Computed values

At the HSE06 + spin-orbit coupling level, holes in Li2AgGe in R-3m shows a thermopower at 300 K for a doping level of 1e+21 cm⁻³ of 3 μV K⁻¹. According to HSE06 + spin-orbit coupling, hole-type charge carriers in tetragonal Ir2ZnB2 in I4/mmm has a thermopower at 300 K for a doping level of 1e+18 cm⁻³ of 17 μV K⁻¹, a thermopower at 300 K for a doping level of 1e+19 cm⁻³ of 17 μV K⁻¹, a thermopower at 300 K for a doping level of 1e+20 cm⁻³ of 18 μV K⁻¹ and a thermopower at 300 K for a doping level of 1e+21 cm⁻³ of 19 μV K⁻¹. According to r2SCAN + spin-orbit coupling, hole-type charge carriers in orthorhombic Sr3Al2Sn2 in Immm (remark: The undoped crystal's own electrons and holes change the coefficient by 10 μV/K or more up to 10²¹ per cm³ at 300 K, up to 10²¹ at 600 K and up to 10²¹ at 900 K, and the second set's often at heavier doping and lower temperature too. Those values, of which some even have their sign reversed, hang on the overlap, and on giving electrons and holes the same relaxation time. r2SCAN can close a real gap. HSE06 gives these bands no gap) has a thermopower at 300 K for a doping level of 1e+20 cm⁻³ of -3 μV K⁻¹. According to HSE06 + spin-orbit coupling, hole-type charge carriers in monoclinic GeSi2S6 in C2/c has a thermopower at 300 K for a doping level of 1e+21 cm⁻³ of 55 μV K⁻¹.